DFT results

RPBE+D4 run on H diffusion along the coincidence interface of Cu(111) with two sheets of graphene, cell matching 12:13, misorientation 16.1°, strain on graphene -1.5%/-1.5% (remark: the same calculation in r2SCAN missed its lab check; an idealized interface) finished: H interstitial migration barrier along [-101] = 0.18 eV, H interstitial migration barrier along [1-21] = 0.18 eV
DFT (PBEsol) run on H diffusion in fcc Al along the Σ3 (111) symmetric tilt grain boundary with tilt axis [1-10] (remark: the same calculation in r2SCAN missed its lab check) finished: H interstitial migration barrier along [1-10] = 0.20 eV, H interstitial migration barrier along [11-2] = 0.20 eV
DFT (PBEsol) run on H diffusion along the coincidence interface of Ru(0001) with Ti(0001), matched at 16:13 surface cells, rotated by 13.9°, Ti strained by 2.2% and 2.2% (remark: the same calculation in r2SCAN missed its lab check; an idealized interface; the defect probably lies lower away from the interface) finished: H interstitial migration barrier along [2-1-10] = 0.45 eV, H interstitial migration barrier along [01-10] = 0.45 eV
r2SCAN meta-GGA run on H diffusion along the Σ17 (530)[001] symmetric tilt grain boundary in bcc Mo (remark: this method missed its lab check) finished: H interstitial migration barrier along [001] = 0.30 eV, H interstitial migration barrier along [3-50] = 0.72 eV
RPBE run on H diffusion along the coincidence interface of Ru(0001) with N-terminated wurtzite AlN(000-1), 4:3 surface unit cells, twist angle 30°, in-plane strain in AlN of 0.5% and 0.5% (remark: the same calculation in r2SCAN missed its lab check; an idealized interface) finished: H interstitial migration barrier along [2-1-10] = 0.49 eV, H interstitial migration barrier along [01-10] = 0.49 eV